Simulation summary

Sn5GeAs6 in Cm was studied in r2SCAN+D3(BJ), where its ΔHf equals -0.07 eV/atom.

CaBaF4 in Cmcm was studied in PET-MAD-S 1.6 (machine-learned potential), where its ΔHf equals -4.13 eV/atom.

Cd3PbS4 in Cm was studied in LDA, where its ΔHf equals -0.57 eV/atom.

TaNbAsP in Pc was studied in r2SCAN, where its ΔHf equals -0.88 eV/atom.

Within r2SCAN+SOC, In3Zn2Sn in P4/mmm is found to have a ΔHf of 0.14 eV/atom.

AlV in P2_1/m was studied in PBEsol, where its ΔHf equals -0.22 eV/atom.

PbZn4Se3Te2 in R3m was studied in PBEsol+D3 (remark: doubtful: it includes the strain energy of another functional's geometry), where its ΔHf equals -0.32 eV/atom.

Within LDA, Hg7PbSSe7 in P3m1 (remark: doubtful: it includes the strain energy of another functional's geometry) is found to have a ΔHf of -0.20 eV/atom.

Within OFR2, NbMo2Se2Te4 in P3m1 (remark: doubtful: it includes the strain energy of another functional's geometry) is found to have a ΔHf of -0.51 eV/atom.

Ge3S2Se in P4/mmm was studied in r2SCAN-L (remark: doubtful: it includes the strain energy of another functional's geometry), where its ΔHf equals -0.16 eV/atom.

Cu3Ti in Pm-3m was studied in SevenNet-0 (machine-learned potential), where its ΔHf equals -0.05 eV/atom.

LiAgPb2I6 in R3 was studied in PBEsol, where its ΔHf equals -0.81 eV/atom.

Within LDA, AlRh5 in P4/mmm is found to have a ΔHf of -0.28 eV/atom.

Na2HPS4 in Cm was studied in PBEsol, where its ΔHf equals -0.67 eV/atom.

Within PBEsol, Zr2Ta in P6/mmm is found to have a ΔHf of 0.15 eV/atom.

Within HSE06, Au2SiBi2 in P2_1/m is found to have a ΔHf of 0.13 eV/atom.

Ti7ZrC2N2 in Imm2 was studied in LDA (remark: doubtful: it includes the strain energy of another functional's geometry), where its ΔHf equals -1.12 eV/atom.

Within PET-OMAD-S+D3(BJ) (machine-learned potential), Pt2BrCl5I2 in Cm is found to have a ΔHf of -0.56 eV/atom.

Within PBEsol, SnZn2SiAsP3 in P1 is found to have a ΔHf of -0.22 eV/atom.

Within r2SCAN, AlInZnSeTe3 in P1 is found to have a ΔHf of -0.61 eV/atom.

Al5Ag in P2/m was studied in PET-OMat-S (machine-learned potential), where its ΔHf equals -0.01 eV/atom.

GeCl3 in R-3 was studied in rVV10, where its ΔHf equals -1.00 eV/atom.

GaZnZrHf in I-4m2 was studied in r2SCAN, where its ΔHf equals -0.40 eV/atom.

Within PBEsol+D3(BJ), rutile SnO2 (remark: doubtful: it includes the strain energy of another functional's geometry) is found to have a ΔHf of -1.85 eV/atom. In experiments on it, the formation enthalpy is -580.7 kJ/mol, or -2.006 eV/atom (tetragonal, 298 K).

Within optB88-vdW, InGa3Al2P2As4 in P1 (remark: doubtful: it includes the strain energy of another functional's geometry) is found to have a ΔHf of -0.41 eV/atom.

Within PET-OMAD-S (machine-learned potential), SnSc4C2Sb in P-6m2 is found to have a ΔHf of -0.76 eV/atom.

Within PBEsol, GaVO4 in C2/m is found to have a ΔHf of -2.16 eV/atom.

Tl2K2Se3S in Fmm2 was studied in LDA, where its ΔHf equals -0.69 eV/atom.

Within HSE06, Mg4ZrAg in P4/mmm (remark: doubtful: it includes the strain energy of another functional's geometry) is found to have a ΔHf of -0.06 eV/atom.

Ti3TeSe5 in P31m was studied in HSE06+D3(BJ), where its ΔHf equals -1.20 eV/atom.

Ni2Ge3O8 in C2/m was studied in PBEsol, where its ΔHf equals -1.34 eV/atom.

Within r2SCAN+D3(BJ), TiZr3P2Se4 in Pm is found to have a ΔHf of -1.50 eV/atom.